* H-terminated Si(110) (one H per surface Si atom), etch step (*Si)(*SiH)2SiH + HCl(g) → (*SiH)2SiHCl + *SiH (HCl breaking the Si-Si back bond), lateral cell size: 1.25 nm²: r²SCAN+rVV10 (remark: not checked against measurements) adsorption energy before reaction (negative if bound) -0.13 eV, reaction energy (from the separated reactants to the product) -0.40 eV
* α-quartz SiO2(0001) with 9.7 OH per nm², all in geminal Si(OH)2 pairs, etch step (*O)2Si(OH)2 + HF(g) → (*O)SiF(OH)2 + *OH (HF breaking the Si-O back bond, with a neighbouring group of the surface as the proton's relay), in-plane supercell area: 1.44 nm2: r²SCAN+rVV10 (remark: not checked against measurements) adsorption energy before reaction (negative if bound) -0.58 eV, reaction energy (from the separated reactants to the product) 0.43 eV, reaction energy (from the separated reactants to the product, at the best site found) -0.29 eV